r²SCAN+rVV10 predicts that the Mo monomer on Cu(100) with a quarter of the first-layer atoms replaced by Ir (remark: functionals disagree on its spin; the added element's arrangement is assumed) has a distance to the nearest Cu atom (at the easiest hop's saddle) of 2.34 Å, a height above the clean surface's outermost atom (at the easiest hop's saddle) of 1.57 Å, a Bader charge (at the easiest hop's saddle) of 0.60 e and a magnitude of its Hirshfeld spin moment (at the easiest hop's saddle) of 2.90 μB.